Calculated properties

monoclinic CaYO4 (Cm) | r2SCAN+SOC | density of states within about 0.4 eV of the Fermi energy 0.838 states/eV per atom
Mg2Ni3Si Laves phase, neutral Si-on-Ni antisite (Si(Ni)), 24-atom simulation cell | OFR2 | density of states within about 0.4 eV of the Fermi energy 0.451 states/eV per atom
trigonal Ti3Cu4Ge2 (P31m), neutral Ge-on-Cu antisite (Ge(Cu)) (12-fold site), 27-atom simulation cell | LDA | density of states within about 0.4 eV of the Fermi energy 0.608 states/eV per atom
Co3Ni4Cu (P4mm), Pt substituting for Ni (next to 4 Cu and 8 Ni), 25% Pt | HSE06 (remark: doubtful: the cell isn't fully relaxed) | density of states within about 0.4 eV of the Fermi energy 0.441 states/eV per atom | spin polarization P close to the Fermi level -48.30 % | net μ_spin per cell 8.742 Bohr magnetons | largest local magnetic moment (spin contribution) 2.129 Bohr magnetons
monoclinic YAg8Al4 (C2/m), In at the Al position (In(Al)), substitution level 1/8 | PBEsol | density of states within about 0.4 eV of the Fermi energy 0.342 states/eV per atom
hexagonal Y3Rh3In2 (P63/mcm), Ag at the In position (Ag(In)), substitution level 1/8 | PBEsol | density of states within about 0.4 eV of the Fermi energy 0.663 states/eV per atom
monoclinic Y6CSe5 (C2/m), neutral C self-interstitial (C(i)), 36-atom simulation cell | r2SCAN | density of states within about 0.4 eV of the Fermi energy 0.363 states/eV per atom
Hf3Ti4N7 (R3m), O substituting for N (site 1 of 7), 14.3% O | PBEsol | density of states within about 0.4 eV of the Fermi energy 0.401 states/eV per atom